{"formula": "ZrSe5", "sg": "Cmcm", "xc": "DFT (LDA)", "heat of formation [eV per atom]": -0.73}